Within r2SCAN + transition-state theory with a kT/h prefactor, a Ge dangling-bond centre with two Ge and one Si neighbours near the interface of SiO₂ and relaxed Si₀.₂₅Ge₀.₇₅(001) (0.5 Å into the Si0.25Ge0.75 from interface 2, total charge 0, reaction: Ge• + HF → Ge-F + H) (remark: one path at one site in one model; a route with other bond changes is lower; not checked against measurements) is found to have an order of magnitude, log10(k/s⁻¹), of the forward rate with zero-point vibrational energy correction at 125 °C of -7.1, an order of magnitude, log10(k/s⁻¹), of the forward rate with zero-point vibrational energy correction at 400 °C of 1.3, a log10 of the backward rate constant in s⁻¹, including ZPE correction, at 125 °C of 7.6 and a log10 of the backward rate constant in s⁻¹, including ZPE correction, at 400 °C of 10.0.
A C atom (in C2H6Al; bonded to 2 H, C and Al) of the adsorbed product of the step O-AlEt2* → O-AlHEt* + CH2=CH2 (earlier: AlEt3 monomer binds at O-H and loses Et as C2H6) on α-cristobalite SiO2(101) with 4.9 single silanols per nm² (coverage 0.61 per nm²) was studied in HSE06 ΔSCF on r2SCAN+rVV10 geometries (remark: not checked against measurements; the product may have lower forms), where its ΔE_B(C 1s) with C bonded to 2 H, C and Al in gas-phase AlEt3 as zero equals -0.48 eV.